Computed values

orthorhombic Li3NpSe4 [No. 69] / HSE06 hybrid DFT (remark: doubtful) / calculated band gap 0.23 eV
orthorhombic MgHgZnTe3 [No. 44] / HSE06 hybrid DFT / calculated band gap 1.50 eV
Li2CuSbS4 [Pc], -2% biaxial strain in the (001) plane / TASK / calculated band gap 1.59 eV
cubic MnNi7 [No. 225] / PBEsol+SOC / calculated band gap 0.00 eV